Calculated properties

crystal	space group	system	theory	result
NbMo3S4Se4	P3m1	+4.5% (0001) biaxial strain, out-of-plane dimension fixed	PBE+D3(BJ)	N(E) within ~0.4 eV of E_F 0.247 states/eV per atom; ΔE vs. the undeformed cell 51.27 meV atom⁻¹; mean in-plane stress (negative in compression) 9.146 GPa
SnZr2WSe8	P3m1	-	rev-vdW-DF2	average volume per atom 24 Å³/atom